With r2SCAN, we obtain for Pa₃Tc₂RhSn₃ (No. 174) a Fermi velocity vF of 2.15 10⁵ m/s.